DFT results

## Sc₂InGaO₆ (scandium indium gallium oxide) [No. 164], +0.8% biaxial strain in the (0001) plane
DFT-PBEsol results
hole effective mass mh* harmonically averaged over directions: 0.663 m_e
strain-induced change in total energy: 1.871 meV per atom
average in-plane stress (tensile positive): 3.168 GPa

## Cd₃SSeTe [No. 156]
DFT-r2SCAN results
hole effective mass mh* harmonically averaged over directions: 0.277 m_e

## LiSbNF [No. 160]
PBE+D3(BJ) results
hole effective mass mh* harmonically averaged over directions: 1.669 m_e

## Mg₂CdHgTe₄ (magnesium cadmium mercury telluride) [No. 8], +1.5% biaxial strain in the (001) plane
RPBE results
hole effective mass mh* harmonically averaged over directions: 0.255 m_e
strain-induced change in total energy: 2.068 meV per atom
average in-plane stress (tensile positive): 0.597 GPa

## PtS₂ (platinum sulfide), nanosheet
DFT-PBEsol results
remark: doubtful
hole effective mass mh* harmonically averaged over directions: 0.798 m_e

## ZrSiO₄ [No. 51]
DFT-PBE results
remark: doubtful
hole effective mass mh* harmonically averaged over directions: 1.553 m_e

## ordered Cd₀.₅Zn₀.₅S [No. 8], +1.8% shear strain between [100] and [010]
DFT-PBE results
hole effective mass mh* harmonically averaged over directions: 0.415 m_e

## rock-salt AgCl [No. 225], +0.8% biaxial strain in the (111) plane
DFT-r2SCAN results
remark: doubtful
hole effective mass mh* harmonically averaged over directions: 0.706 m_e

## alpha-LiBO₂
revTPSS results
hole effective mass mh* harmonically averaged over directions: 2.038 m_e

## ordered Hf₀.₅Zr₀.₅O₂ [No. 59], +1.5% biaxial strain in the (001) plane, other dimensions held
DFT-r2SCAN results
remark: doubtful
hole effective mass mh* harmonically averaged over directions: 1.449 m_e

## B₅P₃As₂ [No. 160], +3% biaxial strain in the (0001) plane, other dimensions held
DFT (LDA) results
hole effective mass mh* harmonically averaged over directions: 0.268 m_e
strain-induced change in total energy: 27.79 meV per atom
average in-plane stress (tensile positive): 11.51 GPa

## Sn2Ge2Se5S3, sheet, -2.4% biaxial strain in its plane
DFT-PBEsol results
remark: doubtful: the gap is so narrow that the bands may be inverted
hole effective mass mh* harmonically averaged over directions: 0.333 m_e

## Cs₂LiBiBr₆ (cesium lithium bismuth bromide) [No. 225], +1% uniaxial strain along [111], other dimensions held
GLLB-SC results
hole effective mass mh* harmonically averaged over directions: 1.598 m_e

## Sn₃Ge₂SiN₈ [No. 6], +0.75% uniaxial strain along [100]
RPBE results
remark: doubtful
hole effective mass mh* harmonically averaged over directions: 1.845 m_e

## Pb3GeSSe2Te, sheet
DFT-PBEsol results
hole effective mass mh* harmonically averaged over directions: 0.186 m_e

## CaCl₂ (calcium chloride) [No. 166]
DFT (LDA) results
hole effective mass mh* harmonically averaged over directions: 1.115 m_e

## MoSeS [No. 12], +2% biaxial strain in the (100) plane, other dimensions held
r²SCAN+rVV10 results
hole effective mass mh* harmonically averaged over directions: 0.758 m_e

## ordered Sn₀.₅Ge₀.₅S [No. 1]
r²SCAN+rVV10 results
hole effective mass mh* harmonically averaged over directions: 0.399 m_e

## InGaAl₂Se₆ (indium gallium aluminum selenide) [No. 146]
DFT-PBEsol results
remark: doubtful: the gap is so narrow that the bands may be inverted
hole effective mass mh* harmonically averaged over directions: 0.481 m_e

## Hf₃SiO₈ [No. 12], +2% biaxial strain in the (010) plane
DFT-PBE results
hole effective mass mh* harmonically averaged over directions: 2.621 m_e
average in-plane stress (tensile positive): 6.756 GPa

## monoclinic Na₂CO₃
PW91 results
remark: doubtful
hole effective mass mh* harmonically averaged over directions: 3.048 m_e

## Si₂As₃PO₁₄ [No. 1], +2% biaxial strain in the (001) plane
GLLB-SC results
hole effective mass mh* harmonically averaged over directions: 2.705 m_e

## ZnGeO₃ [No. 161], on the lattice of ZnSnO3
DFT-PBE results
remark: doubtful
hole effective mass mh* harmonically averaged over directions: 2.209 m_e

## SnGeSe2 [Pmc21]
rev-vdW-DF2 results
hole effective mass mh* harmonically averaged over directions: 0.356 m_e